Computed values

## Fe2RuV (P4/mmm, No. 123)
PET-OMat-S (machine-learned potential) results
elastic tensor component C44: 115.2 GPa
Poisson's ratio from the Hill-averaged bulk and shear moduli: 0.293
longitudinal sound speed in the polycrystalline material: 4.601 km/s
aggregate shear-wave velocity VS: 2.488 km/s
θD from the mean sound velocity: 358.7 K

## CN2TaW2 (P3m1, No. 156)
PET-OMat-S (machine-learned potential) results
elastic tensor component C44: 160.6 GPa
Poisson's ratio from the Hill-averaged bulk and shear moduli: 0.266
longitudinal sound speed in the polycrystalline material: 6.323 km/s
aggregate shear-wave velocity VS: 3.568 km/s
θD from the mean sound velocity: 536.6 K

## Co2RuSi4W2 (P3m1, No. 156)
PET-OMat-S (machine-learned potential) results
elastic tensor component C44: 67.68 GPa
Poisson's ratio from the Hill-averaged bulk and shear moduli: 0.329
longitudinal sound speed in the polycrystalline material: 5.693 km/s
aggregate shear-wave velocity VS: 2.874 km/s
θD from the mean sound velocity: 391.4 K

## W3NbAl2N2 (P3m1)
PET-MAD-S 1.6 (machine-learned potential) results
elastic tensor component C44: 142.3 GPa
Poisson's ratio from the Hill-averaged bulk and shear moduli: 0.261
longitudinal sound speed in the polycrystalline material: 5.780 km/s
aggregate shear-wave velocity VS: 3.286 km/s
θD from the mean sound velocity: 464.0 K

## SeZn (R3m, No. 160)
PET-MAD-S 1.6+D3(BJ) (machine-learned potential) results
elastic tensor component C44: 24.51 GPa
Poisson's ratio from the Hill-averaged bulk and shear moduli: 0.300
longitudinal sound speed in the polycrystalline material: 4.366 km/s
aggregate shear-wave velocity VS: 2.334 km/s
θD from the mean sound velocity: 275.5 K
observed: SeZn (F-43m): Poisson's ratio = 0.28 (polycrystal, CVD), longitudinal speed of sound = 4.27 km/s (298 K), transverse speed of sound = 2.46 km/s, Debye temperature = 271 K

## ZnZrPd2 (P63/mmc), on the lattice of MgZrPd2
PET-OMAD-S (machine-learned potential) results
elastic tensor component C44: 22.57 GPa
Poisson's ratio from the Hill-averaged bulk and shear moduli: 0.364
longitudinal sound speed in the polycrystalline material: 4.287 km/s
aggregate shear-wave velocity VS: 1.980 km/s
θD from the mean sound velocity: 255.6 K

## Ag4Al (R-3m, No. 166)
MACE-MPA-0 (machine-learned potential) results
elastic tensor component C44: 22.72 GPa
Poisson's ratio from the Hill-averaged bulk and shear moduli: 0.355
longitudinal sound speed in the polycrystalline material: 3.594 km/s
aggregate shear-wave velocity VS: 1.705 km/s
θD from the mean sound velocity: 219.9 K

## Cu3Ni3Ti2 (R32, No. 155)
MACE-MPA-0 (machine-learned potential) results
elastic tensor component C44: 63.65 GPa
Poisson's ratio from the Hill-averaged bulk and shear moduli: 0.369
longitudinal sound speed in the polycrystalline material: 5.389 km/s
aggregate shear-wave velocity VS: 2.453 km/s
θD from the mean sound velocity: 353.6 K

## Zn4STe3 (R3m)
MACE-MPA-0 (machine-learned potential) results
elastic tensor component C44: 18.01 GPa
Poisson's ratio from the Hill-averaged bulk and shear moduli: 0.307
longitudinal sound speed in the polycrystalline material: 3.788 km/s
aggregate shear-wave velocity VS: 2.000 km/s
θD from the mean sound velocity: 220.6 K

## AgCaCoSi2 (I-4m2, No. 119)
SevenNet-0 (machine-learned potential) results
elastic tensor component C44: 24.96 GPa
Poisson's ratio from the Hill-averaged bulk and shear moduli: 0.367
longitudinal sound speed in the polycrystalline material: 4.939 km/s
aggregate shear-wave velocity VS: 2.264 km/s
θD from the mean sound velocity: 293.1 K

## Al3GaTi2 (R-3m, No. 166), cell parameters taken from Hf2GaAl3
PET-MAD-S 1.6 (machine-learned potential) results
elastic tensor component C44: 64.79 GPa
Poisson's ratio from the Hill-averaged bulk and shear moduli: 0.166
longitudinal sound speed in the polycrystalline material: 6.388 km/s
aggregate shear-wave velocity VS: 4.044 km/s
θD from the mean sound velocity: 517.4 K

## HfCr2In (P4/mmm)
PET-OMat-S (machine-learned potential) results
remark: not the ground state
elastic tensor component C44: 88.86 GPa
Poisson's ratio from the Hill-averaged bulk and shear moduli: 0.259
longitudinal sound speed in the polycrystalline material: 4.356 km/s
aggregate shear-wave velocity VS: 2.484 km/s
θD from the mean sound velocity: 320.3 K

## GeLi2S4Zn (I-42m, No. 121)
SevenNet-l3i5 (machine-learned potential) results
elastic tensor component C44: 20.55 GPa
Poisson's ratio from the Hill-averaged bulk and shear moduli: 0.313
longitudinal sound speed in the polycrystalline material: 4.909 km/s
aggregate shear-wave velocity VS: 2.559 km/s
θD from the mean sound velocity: 312.8 K

## AgC2K (P42/mmc, No. 131)
PET-OMAD-S (machine-learned potential) results
elastic tensor component C44: 0.86 GPa
Poisson's ratio from the Hill-averaged bulk and shear moduli: 0.315

## Sc5Ta4S (I4/mmm)
DFT-PBEsol results
elastic tensor component C44: 46.48 GPa
Poisson's ratio from the Hill-averaged bulk and shear moduli: 0.278
longitudinal sound speed in the polycrystalline material: 4.417 km/s
aggregate shear-wave velocity VS: 2.448 km/s
θD from the mean sound velocity: 297.9 K

## BeHg3Te4 (P-4m2)
SevenNet-0 (machine-learned potential) results
elastic tensor component C44: 13.53 GPa
Poisson's ratio from the Hill-averaged bulk and shear moduli: 0.378
longitudinal sound speed in the polycrystalline material: 2.739 km/s
aggregate shear-wave velocity VS: 1.214 km/s
θD from the mean sound velocity: 127.7 K

## S8Zr5 (R-3m, No. 166)
MACE-MPA-0 (machine-learned potential) results
elastic tensor component C44: 39.36 GPa
Poisson's ratio from the Hill-averaged bulk and shear moduli: 0.257
longitudinal sound speed in the polycrystalline material: 5.240 km/s
aggregate shear-wave velocity VS: 2.996 km/s
θD from the mean sound velocity: 357.5 K

## CoFeZn2Zr8 (I4/mmm, No. 139)
PET-OMat-S (machine-learned potential) results
elastic tensor component C44: 31.22 GPa
Poisson's ratio from the Hill-averaged bulk and shear moduli: 0.356
longitudinal sound speed in the polycrystalline material: 4.554 km/s
aggregate shear-wave velocity VS: 2.155 km/s
θD from the mean sound velocity: 268.7 K

## B2MgMn2 (I4/mmm, No. 139)
MACE-MPA-0 (machine-learned potential) results
elastic tensor component C44: 79.41 GPa
Poisson's ratio from the Hill-averaged bulk and shear moduli: 0.293

## Hf2NbMo3 (R-3m)
PET-MAD-S 1.6 (machine-learned potential) results
elastic tensor component C44: 54.13 GPa
Poisson's ratio from the Hill-averaged bulk and shear moduli: 0.337
longitudinal sound speed in the polycrystalline material: 4.764 km/s
aggregate shear-wave velocity VS: 2.363 km/s
θD from the mean sound velocity: 299.2 K

## PtS2Se2Ti (P-3m1, No. 164), cell parameters taken from TiSnS2Se2
rVV10 results
elastic tensor component C44: 4.78 GPa
Poisson's ratio from the Hill-averaged bulk and shear moduli: 0.211

## Se10Sn2TiZr2 (P3m1, No. 156)
PET-MAD-S 1.6+D3(BJ) (machine-learned potential) results
elastic tensor component C44: 9.74 GPa
Poisson's ratio from the Hill-averaged bulk and shear moduli: 0.253

## Co2WGe3 (P-4m2)
MACE-MPA-0 (machine-learned potential) results
elastic tensor component C44: 50.27 GPa
Poisson's ratio from the Hill-averaged bulk and shear moduli: 0.333
longitudinal sound speed in the polycrystalline material: 4.996 km/s
aggregate shear-wave velocity VS: 2.499 km/s
θD from the mean sound velocity: 337.2 K

## GaO4V (I41/amd, No. 141)
PET-MAD-S 1.6+D3(BJ) (machine-learned potential) results
elastic tensor component C44: 100.3 GPa
Poisson's ratio from the Hill-averaged bulk and shear moduli: 0.375